According to r²SCAN+rVV10, a surface Rh atom (bonded to 9 Rh, and to Al of the adsorbate; level with the adsorbate-free surface's top heavy atom) beside intact adsorbed AlMeCl2 on adsorbate-free Rh(111) (adsorption density 1.01 nm⁻²) has a smallest bond length d(Rh–Rh) of 2.63 Å, a maximum Rh–Rh bond length of 2.79 Å and a Rh(surface)-Al(adsorbate) bond distance of 2.45 Å.